Within LDA (VWN), tetragonal WPt$_{3}$CuAg in I4/mmm, No. 139 (remark: doubtful: it includes the strain energy of another functional's geometry) is found to have a mixing energy relative to WPt$_{3}$Cu$_{2}$ and WPt$_{3}$Ag$_{2}$ in the P4/mmm structure of 32.11 meV atom⁻¹.